1. rhombohedral NiPdF₆ (space group R3̄), (112̄0) surface plane, 7.4 Å film: DFT-PBEsol magnetization M 0.25 μ_B/atom
2. rhombohedral Cu₂CaSi (space group R3̄m), (101̄0) surface plane, 3.5 Å film: DFT (LDA) calculated band gap E_g 0.00 eV
3. monoclinic SnInAu (space group Cm), neutral Au vacancy defect (Vac_Au) (site 1 of 4), 36-atom cell, from the pure elements: r²SCAN+rVV10 formation energy 1.05 eV
4. trigonal In₅NiLa₃ (space group P31m): SG4 electronic DOS in a window of about ±0.4 eV centered on the Fermi energy 0.607 states/eV per atom
5. tetragonal Y₂LaMg₅ (space group I4/mmm): DFT-HSE06 calculated band gap E_g 0.00 eV
6. trigonal Pt₃SnSe₈ (space group P3̄m1): r²SCAN+D3(BJ) unit-cell parameter a 3.748 Å, cell length c 22.00 Å
7. tetragonal TaTiC₂ (space group P4mm), Hf on the Ta site (Hf_Ta) (site 3 of 3), 1 in 12: DFT-PBEsol electronic DOS in a window of about ±0.4 eV centered on the Fermi energy 0.282 states/eV per atom
8. trigonal Sr₂Ag₂PBi (space group P3m1), neutral Sr vacancy defect (Vac_Sr) (site 2 of 2), 24-atom cell, from the pure elements: DFT-HSE06 (remark: doubtful: it includes the strain energy of another functional's geometry) formation energy 3.14 eV
9. orthorhombic Cu₅PtCo₂ (space group Cmmm), neutral C in an interstitial position (Cᵢ), 32-atom cell: r²SCAN+rVV10 electronic DOS in a window of about ±0.4 eV centered on the Fermi energy 0.483 states/eV per atom, spin polarisation in the vicinity of the Fermi level -38.91 %, total magnetic moment per cell 14.04 μB, max. atomic spin moment m_s 1.956 μB
10. monoclinic V₂AgLi₅S₆Se₂ (space group Cm): DFT (LDA) formation energy -0.98 eV per atom
11. cubic ZnSc₃O (space group Pm3̄m), N on the O site (N_O), 1 in 7: DFT-r2SCAN electronic DOS in a window of about ±0.4 eV centered on the Fermi energy 0.426 states/eV per atom
12. orthorhombic CdMgSSe (space group Pmn2₁), (1 0 0) surface plane, 6.2 Å film: DFT (LDA) (remark: doubtful: it includes the strain energy of another functional's geometry) specific surface energy 0.55 J m⁻²